{"compound": "V_O + H near the interface of a-Al₂O₃ on a-SiO₂", "system": "2.6 angstroms inside the Al₂O₃ (amorphous) from interface 1", "method": "r²SCAN", "remark": "one site in one model; includes a wider rearrangement of the stack; a lower structure may be missing; not checked against measurements", "reaction energy for defect passivation using H₂ molecules as source or sink of atoms, Fermi level at the middle of the amorphous Al₂O₃ band gap (exothermic negative) [eV]": -0.21}